tetragonal Cr2N (dichromium nitride) [I41/amd] by HSE06 → density of states within about 0.2 eV of the Fermi level 0.649 states/eV per atom
FeS [P-6m2], on the lattice of TiS by PBEsol → mean distance to the nearest neighbour 2.449 Å, mean distance from the Fe site to its 6 nearest neighbours 2.449 Å
monoclinic CHfSiTi [Pm], biaxial ε∥ = +2%, (100) plane by PBEsol → volume 14.2 Å³/atom
monoclinic CRe2Si2Y2 [C2/m], P = 3 GPa by MACE-MPA-0 (machine-learned potential) → volume 16.7 Å³/atom
rhombohedral AgCs3K2Sb2 [R-3m], biaxial ε∥ = -3.6%, (10-10) plane by r2SCAN → volume 39.8 Å³/atom
trigonal O6TeW [P3] by PBEsol → volume 12.3 Å³/atom
orthorhombic AgMo [Pmma] by r2SCAN → calculated band gap 0.00 eV
monoclinic AlBiO3 [C2/m], biaxial ε∥ = -2%, (001) plane by r2SCAN → hole mass (harmonic mean over directions) 1.308 m_e, median energy of the optical transitions 6.902 eV, energy relative to the unstrained cell 5.027 meV/atom, mean in-plane stress, positive in tension -3.104 GPa